DFT-PBEsol predicts that MgLaNi₂Sb₂ (magnesium lanthanum nickel antimonide) (P3̄m1) has a ΔE_f of -0.7 eV/atom.
optB88-vdW gives Lu₅BiSe₄ (lutetium bismuth selenide) (Immm) (remark: doubtful: it includes the strain energy of another functional's geometry) a ΔE_f of -1.4 eV/atom.
WC predicts that SrCaCr₂O₈ (strontium calcium chromium oxide) (I4̄m2) (remark: doubtful: it includes the strain energy of another functional's geometry) has a ΔE_f of -2.4 eV/atom.
MACE-MPA-0 (machine-learned potential) predicts that Mg₃Hg₂Se₅ (magnesium mercury selenide) (I4̄m2) has a ΔE_f of -0.8 eV/atom.